{"formula": "hydroxylated m-HfO2(-111) with 2.3 terminal OH, 2.3 bridging OH and 2.3 H2O per nm²", "case": "surface O atom (bonded to 2 H and Hf; donating an H bond to Cl, donating an H bond to O; 0.3 Å below the adsorbate-free surface's top heavy atom) beside reacted Si2Cl6 (split into Cl4Si2 (on O) and 2 × Cl (on Hf)), adsorption density 0.76 nm⁻²", "xc": "HSE06 ΔSCF on r2SCAN+rVV10 geometries", "remark": "its lab check passed, but had no case like this; other products may be lower", "O 1s BE (vs. E_vac of the adsorbate-free surface, one-point calibration to experiment) [eV]": 538.63, "O 1s core-level shift with respect to the substrate line [eV]": 3.91}